We ran DFT (PBEsol) on diffusion of the pair of substitutional Cu and a vacancy on Ni sites along the Σ9 (221)[1-10] symmetric tilt grain boundary in CsCl-type NiAl (remark: not checked against measurements; a path might leave an antisite behind; a lower path may exist) and found that its migration barrier Em, [11-4] direction is 2.72 eV, its migration barrier along the easiest direction, referenced to bulk is -0.57 eV and its migration barrier in the easiest direction minus the bulk's, plus the segregation energy is -1.13 eV. We ran optB86b-vdW on r2SCAN geometries on a Nb-on-Ti substitution in AlTiN2 (space group #141) (ordered phase of the alloy) (remark: not checked against measurements) and found that its defect formation energy of dissolved Nb, chemical potentials fixed by bulk Nb and bulk Ti is 1.65 eV. We ran DFT (r2SCAN) on B on Ga's site next to P on N's site in wurtzite GaN (space group P63mc) (charge 0, Cs symmetry, local vibrational mode: the 7th highest of 7, mostly of atoms other than the defect's B, in a phonon gap) (remark: its lab check passed, but had no case like this) and found that its change in harmonic wavenumber when the defect's boron-11 atom is replaced by boron-10 is 1.4 cm-1. When Ir on Ge's site in diamond-cubic Ge (space group Fd-3m) (neutral, 1 unpaired electron) is calculated with HSE06 (partly with r2SCAN force constants) + T-matrix and Boltzmann transport (remark: the same calculation in r2SCAN missed its lab check; leaves out scattering by the defect's spin or reorientation; from a small supercell, whose images affect the defect strongly), the critical defect concentration for a 10% drop in κL at 300 K is 3.2e+18 cm⁻³ and the critical defect concentration for a 50% drop in κL at 300 K is 7.2e+19 cm⁻³. We ran r2SCAN on HSE06 geometries on Re on C's site in C (space group Fd-3m) (charge 0, spin 1/2, about D2d symmetry, nucleus: C with 4 C at 1.51 to 1.56 Å, 2.6 Å from the atom with the most spin, mean of 8 alike) (remark: in a test radical the isotropic part was over 25% off the all-electron value) and found that its A_iso(¹³C) is 11.2 MHz and its dipolar part of the ¹³C hyperfine interaction, (A∥ − A_iso)/2 is 1.51 MHz. We ran HSE06 on r2SCAN+rVV10 geometries on Ca-Hf co-doped h-BN-like AlN (16.7% Ca, 16.7% Hf of cation sites), constrained to be planar (in-plane lattice fixed to that of wurtzite (0001) at +1% biaxial strain, one Al32Ca8Hf8N48 special quasirandom structure) (remark: not checked against measurements) and found that its highest occupied eigenvalue with the wurtzite film's set to zero (anion alignment) is 0.44 eV and its conduction band minimum relative to that of the wurtzite film, aligned at the anions is -0.59 eV. We ran HISS on a defect pair of a Si-on-Ga substitution and the Ga vacancy in ZnGaInO4 (space group #10) (no cation disorder, net spin moment 1 μB in charge state -1 and 0 μB in charge state -2, charge state -1 being a metastable configuration) (remark: one charge is never the lowest (negative U); such values missed their lab check) and found that its full width at half maximum of the emission band at 0 K for electron capture at charge -1 is 0.51 eV and its emission bandwidth at 0 K for hole capture by a center of charge -2 is 0.41 eV. We ran r2SCAN with HSE06 band edges on the Pd interstitial in cubic La2O3 (remark: a further charge may be stable; a lower state may be missing) and found that its upper limit of the stable charge-state range is 4 e. When the aqueous equilibrium [Ag(C3H4N2)(OH)] + C3H3N2⁻ ⇌ [Ag(C3H3N2)2]⁻ + H2O (ligand, in any protonation state: imidazole) is calculated with PBE0-D3(BJ)/SMD//B3LYP-D4 with no outer waters (remark: the same calculation in ωB97M-V/SMD missed its lab check; the method's mean absolute error on like measurements is 10.0 log units), the log10 K_assoc at T = 25 °C is 9.2. We ran LAK on r2SCAN geometries on an In atom (bonded to 6 O at 2.12 to 2.19 Å) in amorphous indium-gallium oxide (3:1 In:Ga) (undefected host, quenched structure no. 8) (remark: such values missed their lab check, which had only other elements; a learned potential made the glass; the sign means little, as η is near 1) and found that its ¹¹⁵In quadrupole coupling C_Q (eQV_zz/h) is 83 MHz. When an ordered monolayer of the alcohol C8H18O (R-OH → RO* + ½ H2, R = octyl) on clean Ag(111) is calculated with BEEF-vdW on rev-vdW-DF2 geometries (remark: this kind of calculation missed its lab check), the packing density with the lowest energy per molecule among 3.97, 4.63 and 5.56 is 4.63 molecules/nm². When the reaction IrCp(CO)* → Ir(CO)* + (Cp)* on Ir(100) is calculated with r2SCAN+rVV10//rev-vdW-DF2 (remark: the same calculation in rev-vdW-DF2 missed its lab check; an adsorbate's ring lies on the surface, and has nearly left its metal), the forward activation barrier from the adsorbed reactant is 0.98 eV.